Computed values

thermal ALD of CuAl2 on Al/Cu-terminated θ-CuAl2(101) from Cu(dmap)2, then Al(C2H5)3, doses: 10 Pa for 2 s then 100 Pa for 10 s, with 5 s purges, dmap: 1-dimethylamino-2-propoxide by a mean-field microkinetic model on RPBE//rev-vdW-DF2 (worse than guessing on published processes) (remark: this model missed its lab check; the precursor already loosens a ligand as it lands; the model has no sink for the precursor's carbon, so any that stays limits growth; saturation is unsure, as dense layers rebuild the surface; no growth of CuAl2, with solid C favoured; that may be false, as this functional puts deposition too far uphill) → net Al GPC at 100 °C 0.00 atoms/nm², net Cu GPC at 100 °C 0.00 atoms/nm², net Al GPC at 200 °C 0.00 atoms/nm², net Cu GPC at 200 °C 0.00 atoms/nm²
thermal ALD of NiAl on Al-terminated NiAl(100) from NiCp(NO), then Al(CH3)3, doses: 10 Pa for 2 s then 100 Pa for 10 s, with 5 s purges by a mean-field microkinetic model on RPBE//rev-vdW-DF2 (worse than guessing on published processes) (remark: this model missed its lab check; growth from the precursor alone may be false; the precursor already loosens a ligand as it lands; the model has no sink for the precursor's carbon, so any that stays limits growth; saturation is unsure, as dense layers rebuild the surface; no growth of NiAl, with solid C favoured; that may be false, as this functional puts deposition too far uphill) → net Al GPC at 200 °C 0.00 atoms/nm², net Ni GPC at 200 °C 0.00 atoms/nm²